Simulation summary

Task: estimate the HISS result for intermetallic Co3Cu(11-20) surface (R-3m) (3.7 Å film) (remark: doubtful: the cells may be in different spin or electronic states, so their differences needn't come from the stated change).
Answer: magnetic moment 1.52 μB per atom

Task: estimate the WC result for intermetallic Fe5Co3(100) surface (I4/mmm) (5.9 Å film).
Answer: magnetic moment 2.37 μB per atom